Calculated properties

* gas-phase reaction Y(NH2)3 → Y(NH2)2 + NH2: ωB97M-V//PBE0-D3(BJ) (remark: not checked against measurements) bond dissociation enthalpy at 298 K 414.5 kJ/mol, Gibbs energy of reaction at 298 K and 1 bar 366 kJ/mol, Gibbs energy of reaction at 500 K and 1 bar 332 kJ/mol, Gibbs energy of reaction at 700 K and 1 bar 299 kJ/mol
* the gas-phase reaction MoH5 → MoH4 + H: CCSD(T)//PBE0-D3(BJ) (remark: not checked against measurements) bond dissociation enthalpy at 298 K 217.5 kJ/mol
* the gas-phase reaction Ir(MeCp)(chd) → Ir(chd) + MeCp, chd: 1,3-cyclohexadiene: CCSD(T)//PBE0-D3(BJ) (remark: not checked against measurements) bond dissociation enthalpy at 298 K 524.6 kJ/mol
* gas-phase reaction SiCl3(NHEt) → SiCl3 + NHEt: ωB97M(2)//PBE0-D3(BJ) (remark: not checked against measurements) bond dissociation enthalpy at 298 K 442.8 kJ/mol